Calculated properties

InAgO (P4/mmm, No. 123)
functional: SevenNet-0 (machine-learned potential)
remark: doubtful: it relaxed to a cell whose proportions differ from the given one's by over 8%
formation energy from the elements: -0.34 eV atom⁻¹

Pb2TeS (R-3m, No. 166), +3% biaxial strain in the (0001) plane, other dimensions held
functional: DFT-r2SCAN
frequency of the lowest Γ-point optical mode (negative values denote imaginary frequencies): -60.98 cm^-1

NaAlSi (P4/nmm, No. 129), -1% biaxial strain in the (110) plane
functional: DFT-PBE
strain perpendicular to the (110) plane: 0.752 %

Ag3Au3Sn2 (R-3m, No. 166)
functional: DFT-r2SCAN
ρ: 12.46 g/cc
mean nearest-neighbour (NN) spacing: 2.862 Å
cell parameter a: 4.752 Å
c: 23.55 Å
d_avg (Ag site to first-shell neighbours): 2.977 Å

manganese phosphide (P63/mmc, No. 194), on the lattice of MnAs
functional: DFT-r2SCAN
magnetic moment: 1.60 μ_B/atom
observed: unstrained MnP (Pnma): saturation moment per atom 0.6 μB

Cd4S2SeTe (Pm, No. 6), at 1.5 GPa
functional: HSE06@PBE
calculated lowest direct bandgap: 1.108 eV

Cu3Au-type PtNi3, at 2 GPa
functional: DFT-PBE
magnetic moment: 0.61 μ_B/atom
observed: PtNi3 (Cu3Au type, Pm-3m) at ambient pressure: saturation moment per atom 0.415 μB (0 K, ordered state)

β-quartz germania
functional: DFT (LDA)
average electron effective mass: 0.44 mₑ